{"compound": "GaSrN", "space_group": "P4/nmm", "system": "temperature: 100", "method": "HSE06", "remark": "without scattering by electrons; metallic, and in good metals electrons carry most of the heat; the lattice part leaves out scattering by electrons, so may be too high", "BTE-calculated κ_latt in the direction of easiest heat flow at 100 K (DFT-HSE06) [W/mK]": 11.95, "directionally averaged lattice thermal conductivity κL of the isotopically pure crystal at 100 K from the HSE06 phonon BTE [W/mK]": 10.21, "HSE06 lattice thermal conductivity in the a direction at 100 K from the phonon BTE [W/mK]": 11.95, "phononic thermal conductivity κph parallel to the crystallographic b axis at 100 K from the BTE at the HSE06 level [W/mK]": 11.95, "c-axis lattice thermal conductivity at 100 K from the Boltzmann transport equation with HSE06 [W/mK]": 5.91}